DFT results

[r2SCAN] Li-Si co-doped h-BN-like GaN (8.33% Li, 16.7% Si of cation sites), constrained to be planar, zero stress, one Ga₃₆Si₈Li₄N₄₈ special quasirandom structure (SQS) (remark: not checked against measurements): energy relative to the wurtzite phase = 484.8 meV per formula unit
[r2SCAN] layered hexagonal (held flat) GaN with Sr on 4.17% of the cation sites and Sn on 4.17% of the cation sites, stress-free, one quasi-random Ga44Sr2Sn2N48 cell (remark: not checked against measurements): energy relative to the wurtzite phase = 461.0 meV per formula unit
[r2SCAN+rVV10] Be-Si co-doped h-BN-like GaN (4.17% Be, 4.17% Si of cation sites), constrained to be planar, zero stress, one Ga₄₄Be₂Si₂N₄₈ special quasirandom structure (SQS) (remark: not checked against measurements): energy relative to the wurtzite phase = 484.4 meV per formula unit
[PBEsol] B3-type AlN with cation-site occupancies of 12.5% In and 12.5% Gd, zero stress, one Al₃₆In₆Gd₆N₄₈ special quasirandom structure (SQS) (remark: not checked against measurements): energy relative to the wurtzite phase = 49.5 meV per formula unit
[r2SCAN] rock salt Al0.67Sc0.33N with As on 2.08% of the anion sites, zero stress, one Al₃₂Sc₁₆N₄₇As special quasirandom structure (SQS) (remark: the same calculation in r2SCAN+rVV10 missed its lab check): energy relative to the wurtzite phase = 206.4 meV per formula unit
[HSE06 on r2SCAN+rVV10 geometries] B3-type AlN with cation-site occupancies of 12.5% Be and 12.5% Hf, zero stress, one Al₃₆Be₆Hf₆N₄₈ special quasirandom structure (SQS) (remark: not checked against measurements): energy relative to the wurtzite phase = 49.6 meV per formula unit
[LDA] Na-Ga co-doped h-BN-like ZnO (8.33% Na, 8.33% Ga of cation sites), constrained to be planar, zero stress, one Zn₄₀Na₄Ga₄O₄₈ special quasirandom structure (SQS) (remark: not checked against measurements): energy relative to the wurtzite phase = 79.0 meV per formula unit
[r2SCAN+rVV10] B3-type GaN with cation-site occupancies of 8.33% Sr and 8.33% Hf, zero stress, one Ga₄₀Sr₄Hf₄N₄₈ special quasirandom structure (SQS) (remark: not checked against measurements): energy relative to the wurtzite phase = 28.7 meV per formula unit
[r2SCAN] Se-substituted zinc blende ZnO (4.17% of anion sites), Zn₄₈O₄₆Se₂ supercell, zero stress (remark: not checked against measurements): energy relative to the wurtzite phase = 17.8 meV per formula unit
[r2SCAN] rock salt Al0.75Sc0.25N with P on 2.08% of the anion sites, zero stress, one Al₃₆Sc₁₂PN₄₇ special quasirandom structure (SQS) (remark: the same calculation in r2SCAN+rVV10 missed its lab check): energy relative to the wurtzite phase = 254.7 meV per formula unit
[PBEsol] Li-Ga co-doped h-BN-like ZnO (16.7% Li, 16.7% Ga of cation sites), constrained to be planar, zero stress, one Zn₃₂Li₈Ga₈O₄₈ special quasirandom structure (SQS) (remark: not checked against measurements): energy relative to the wurtzite phase = 82.1 meV per formula unit
[LDA] Sr-Ge co-doped h-BN-like GaN (4.17% Sr, 4.17% Ge of cation sites), constrained to be planar, zero stress, one Ga₄₄Sr₂Ge₂N₄₈ special quasirandom structure (SQS) (remark: not checked against measurements): energy relative to the wurtzite phase = 469.1 meV per formula unit
[r2SCAN+rVV10] Ca-Nb co-doped h-BN-like GaN (25% Ca, 12.5% Nb of cation sites), constrained to be planar, zero stress, one Ga₃₀Ca₁₂Nb₆N₄₈ special quasirandom structure (SQS) (remark: not checked against measurements): energy relative to the wurtzite phase = 211.7 meV per formula unit
[r2SCAN+rVV10] (Hf, C)-codoped zb-AlN (Hf on 2.08% of cation sites, C on 2.08% of anion sites), zero stress, one Al₄₇HfCN₄₇ special quasirandom structure (SQS) (remark: not checked against measurements): energy relative to the wurtzite phase = 55.4 meV per formula unit
[LDA] Mg-Hf co-doped h-BN-like Al₀.₆₇Sc₀.₃₃N (4.17% Mg, 4.17% Hf of cation sites), constrained to be planar, zero stress, one Al₂₈Sc₁₆Hf₂Mg₂N₄₈ special quasirandom structure (SQS) (remark: not checked against measurements): energy relative to the wurtzite phase = 6.2 meV per formula unit
[r2SCAN] phosphorus-substituted AlN in the layered hexagonal structure held planar, with 4.17% of anion sites occupied by P, Al₄₈P₂N₄₆ supercell, zero stress (remark: not checked against measurements): energy relative to the wurtzite phase = 300.7 meV per formula unit
[r2SCAN+rVV10] Li-Zr co-doped h-BN-like GaN (12.5% Li, 25% Zr of cation sites), constrained to be planar, zero stress, one Ga₃₀Zr₁₂Li₆N₄₈ special quasirandom structure (SQS) (remark: not checked against measurements): energy relative to the wurtzite phase = 146.1 meV per formula unit
[PBEsol] zinc blende AlN with Ti on 2.08% of the cation sites and C on 2.08% of the anion sites, stress-free, one quasi-random Al47TiCN47 cell (remark: not checked against measurements): energy relative to the wurtzite phase = 46.1 meV per formula unit
[r2SCAN+rVV10] B3-type AlN with cation-site occupancies of 8.33% Mg and 8.33% Ge, zero stress, one Al₄₀Mg₄Ge₄N₄₈ special quasirandom structure (SQS) (remark: not checked against measurements): energy relative to the wurtzite phase = 27.3 meV per formula unit
[PBEsol] Be-Hf co-doped h-BN-like GaN (12.5% Be, 12.5% Hf of cation sites), constrained to be planar, zero stress, one Ga₃₆Be₆Hf₆N₄₈ special quasirandom structure (SQS) (remark: not checked against measurements): energy relative to the wurtzite phase = 307.1 meV per formula unit
[r2SCAN] Mg-W co-doped h-BN-like AlN (12.5% Mg, 4.17% W of cation sites), constrained to be planar, zero stress, one Al₄₀Mg₆W₂N₄₈ special quasirandom structure (SQS) (remark: not checked against measurements): energy relative to the wurtzite phase = 139.2 meV per formula unit
[r2SCAN] Zn/W co-doped rocksalt AlN with 12.5% Zn and 4.17% W on the cation sites, zero stress, one Al₄₀Zn₆W₂N₄₈ special quasirandom structure (SQS) (remark: the same calculation in r2SCAN+rVV10 missed its lab check): energy relative to the wurtzite phase = 341.7 meV per formula unit
[PBEsol] rock salt ZnO with Li on 25% of the cation sites and In on 25% of the cation sites, stress-free, one quasi-random Zn24Li12In12O48 cell (remark: the same calculation in r2SCAN+rVV10 missed its lab check): energy relative to the wurtzite phase = -11.3 meV per formula unit
[r2SCAN] Li/B co-doped rocksalt ZnO with 4.17% Li and 4.17% B on the cation sites, zero stress, one Zn₄₄Li₂B₂O₄₈ special quasirandom structure (SQS) (remark: the same calculation in r2SCAN+rVV10 missed its lab check): energy relative to the wurtzite phase = 203.8 meV per formula unit
[PBEsol] layered hexagonal (held flat) GaN with Zn on 16.7% of the cation sites and Sn on 16.7% of the cation sites, stress-free, one quasi-random Ga32Zn8Sn8N48 cell (remark: not checked against measurements): energy relative to the wurtzite phase = 372.1 meV per formula unit
[HSE06 on r2SCAN+rVV10 geometries] Zn-Sn co-doped h-BN-like GaN (4.17% Zn, 4.17% Sn of cation sites), constrained to be planar, zero stress, one Ga₄₄Zn₂Sn₂N₄₈ special quasirandom structure (SQS) (remark: not checked against measurements): energy relative to the wurtzite phase = 462.8 meV per formula unit
[r2SCAN+rVV10] B3-type AlN with cation-site occupancies of 8.33% Li and 16.7% Si, zero stress, one Al₃₆Si₈Li₄N₄₈ special quasirandom structure (SQS) (remark: not checked against measurements): energy relative to the wurtzite phase = 86.1 meV per formula unit
[PBEsol] zinc blende GaN with Li on 4.17% of the cation sites and Hf on 8.33% of the cation sites, stress-free, one quasi-random Ga42Hf4Li2N48 cell (remark: not checked against measurements): energy relative to the wurtzite phase = 45.1 meV per formula unit
[r2SCAN] B3-type AlN with cation-site occupancies of 12.5% Zn and 12.5% Sn, zero stress, one Al₃₆Zn₆Sn₆N₄₈ special quasirandom structure (SQS) (remark: not checked against measurements): energy relative to the wurtzite phase = 0.2 meV per formula unit
[r2SCAN] zinc blende BeO doped with 8.33% Zn on the cation sites, zero stress, one Be₄₄Zn₄O₄₈ special quasirandom structure (SQS) (remark: not checked against measurements): energy relative to the wurtzite phase = 10.3 meV per formula unit
[HSE06 on r2SCAN+rVV10 geometries] zinc blende AlN doped with 25% Dy on the cation sites, zero stress, one Al₃₆Dy₁₂N₄₈ special quasirandom structure (SQS) (remark: not checked against measurements): energy relative to the wurtzite phase = 116.4 meV per formula unit
[r2SCAN+rVV10] Se-substituted zinc blende Zn₀.₆₇Mg₀.₃₃O (4.17% of anion sites), zero stress, one Zn₃₂Mg₁₆O₄₆Se₂ special quasirandom structure (SQS) (remark: not checked against measurements): energy relative to the wurtzite phase = 24.1 meV per formula unit